Calculated properties

We ran r2SCAN+rVV10 on vanadium and nitrogen co-doped monoclinic ZrO₂ (P21/c) with cation-site and anion-site dopant fractions of 3.12% and 1.56% respectively (fully relaxed Zr₃₁VO₆₃N supercell, one special quasi-random structure) and found that its mean Born effective charge of V is 4.59 e, its mean Born effective charge of Zr is 5.33 e, its mean Born effective charge of O is -2.66 e and its mean Born effective charge of N is -2.17 e.